Computed values

Compound & Space group & System & Method & Density of states within about 0.2 eV of the Fermi level [states/eV per atom] & Energy relative to the unstrained cell [meV/atom] & Shear stress [GPa] \\
\hline
Cu5Sn intermetallic & R32, no. 155 & shear strain of +2.25% between the [1-100] and [0001] directions & DFT-PBEsol & 0.281 & 1.059 & 1.179 \\